Q: What does RPBE give for H<sub>2</sub>S/Ru(10-10), clean surface (associative (non-dissociative) adsorption at 1.09 nm⁻²) (remark: at best metastable, as a reacted form is lower in r2SCAN+rVV10)?
A: The shortest bond from adsorbate S to surface Ru is 2.35 Å.

Task: estimate the RPBE result for S adatom on a bare RuAl(110) slab (adsorbate loading of 1.00 per nm²).
Answer: shortest bond from adsorbate S to surface Ru 2.30 Å